r2SCAN gives SnCoSc (Pnma) (no spin) a density ρ of 6.85 g/cm^3, a cohesion energy of 4.41 eV/atom and a DOS at the Fermi level of 0.304 per eV per atom.

HSE06 with spin-orbit coupling gives BaSbAs2 (C2/m) a computed band-gap energy of 0.00 eV.

r2SCAN predicts that GaTi6C4 (Cmcm) has a volume of 11.9 A^3/atom.

r2SCAN predicts that La3Ni2O7 (Cmcm) has a magnetic moment of 0.00 μB per atom.

r2SCAN predicts that Sn2Ga2Co3 (Immm) has a volume of 14.9 A^3/atom.

r2SCAN gives the (210) face of VMg6O8 (Fm-3m) a surface energy per unit area of 1.65 J/m^2.

r2SCAN gives the (301) surface of Zr4Co4Si7 (I4/mmm) (no spin) a work function φ of 4.44 eV.

AFQMC on cohesion (with the RPA's size correction) gives Be2BaN2 (I4/mcm) a cohesive energy from auxiliary-field quantum Monte Carlo of 4.873 eV/atom and a correlation share of E_coh of 36 %.

HSE06 predicts that MnNi3Mg3O8 (R-3m) has a largest site-resolved magnetic moment of 2.65 μB, a saturation magnetization of 0.24 T and an energy advantage of parallel spin alignment over the best alternative arrangement of -7 meV per magnetic atom.

r2SCAN predicts that the (100) surface of Ni2Ge (Pnma) (no spin) has a surface energy per unit area of 1.37 J/m^2.

r2SCAN gives the (10-12) face of Os3NiY2 (P63/mmc) (no spin) a work function φ of 3.35 eV.

HSE06 predicts that HgZn3Se4 (I-42m) has a volume of 24.5 A^3/atom.

r2SCAN+U predicts that Mo2ZnCuO8 (P1) has a density ρ of 4.33 g/cm^3 and a signed distance to the hull of all other phases (positive above) of 17 meV per atom.

r2SCAN+rVV10 gives Sn3Se4 (C2/m) an E_form of -0.42 eV/atom.

PBEsol predicts that the (110) surface of Ti4Cr2Ge5 (Ibam) (no spin) has a work function φ of 4.79 eV.

the RPA on the spins' coupling (on r2SCAN+U's orbitals) predicts that calcite-type VBO3 (R-3c) (remark: too small to rank the orders) has a RPA energy gain of ferromagnetic over antiparallel alignment of 3 meV per magnetic atom.